DFT results

CaYO₂Cl in C2/m, (010) facet, d_slab = 3.9 Å by HISS => calculated bandgap 5.52 eV
Sr₂MgBi₂ in Cmc2₁, (100) facet, d_slab = 9.7 Å by TM => E_vac − E_VBM 3.69 eV
O1-NiO2 in P-3m1 by rVV10 => calculated largest spacing between adjacent energy levels near the Fermi level 0.706 eV, calculated E_LUMO − E_HOMO 0.706 eV
Sr₂In₃ in C2/m, Hg dopant on an In site (Hg_In) (9-fold site), substituted fraction x = 1/18 by vdW-DF3-opt1 => D(E) averaged from about 0.4 eV below to about 0.4 eV above E_F 0.763 states/eV per atom